Computed values

compound	space group	system	method	remark	result
BaAg4Sb2	R-3m	-	DFT (PBEsol)	-	lowest Γ-point phonon frequency excluding acoustic modes (imaginary reported as negative) 38.07 1/cm
Y6Si3TeS2	C2/m	-	r2SCAN meta-GGA	-	N(E) within ~0.4 eV of E_F 0.232 states/eV per atom; ω_max(Γ) of the simulation cell 288.1 1/cm; mixing enthalpy with respect to P4/mmm Y2SiTe and P4/mmm Y2SiS 9.209 meV per atom
K2CdGeO4	I-4	-	SevenNet-l3i5 (machine-learned potential)	-	K_0 45 GPa
Mg2Bi3As	C2	-	DFT-LDA	doubtful	hole effective mass m_h* harmonically averaged over directions 0.108 m_e
pyrochlore Lu2V2O7	Fd-3m	-1.2% uniaxial strain along [110]	HSE06 hybrid DFT	doubtful	calculated bandgap energy 2.04 eV
ZnHg3S4	Amm2	-	DFT-LDA	-	cell volume per atom 24.3 Å³ per atom
ZrNi2B2	I4/mmm	-	r2SCAN meta-GGA	-	N(E) within ~0.4 eV of E_F 0.538 states/eV per atom; ω_max(Γ) of the simulation cell 664.0 1/cm
Na3Sr3AsSb2	P-62m	-	r2SCAN+D4+SOC	-	E_f -1.02 eV per atom